First-principles data

HSEsol gives Pb4CaS5 (Immm) a calculated E_g (direct) of 1.335 eV.

DFT-r2SCAN predicts that a (11-20) film of ScMoC2 (about 8 Å thick (on the ordered crystal's own axes), with Hf for the outermost Sc) has a net spin moment of 0.2 μ_B/atom.

Experimentally, ZrO2 (phase not stated) has a band gap of 5.8 eV. HSEsol gives ZrO2 (Pca21) a calculated electronic band gap of 5.5 eV.

DFT-r2SCAN predicts that GaCo3Ti2 (P-3m1) has a formation energy from the elements of -0.5 eV atom⁻¹.

DFT-HSE06 predicts that Se incorporated on the Ge sublattice in thortveitite-type Sc2Ge2O7 (1 of 8 replaced) has a calculated maximum gap around the Fermi energy of 5.037 eV and a calculated energy gap between occupied and unoccupied states of 5.037 eV.

HISS gives C incorporated on the N sublattice in Ga2V3N (P4132) (12.5% C doping) an average DOS within approximately ±0.4 eV of the Fermi level of 0.342 states/eV per atom.

MACE-MPA-0 (machine-learned potential) predicts that a neutral B antisite on the Ga site (site 1 of 4) in Ga4BAs3Sb2 (R3m) (40-atom cell, chemical potentials of the pure elements) has a defect formation energy of 1.8 eV.

DFT-HSE06 predicts that Ga2NiSc(010) surface (Cmcm) (slab thickness = 4.7 Å) (remark: doubtful: it includes the strain energy of another functional's geometry) has a surface formation energy of 1.5 J/m2.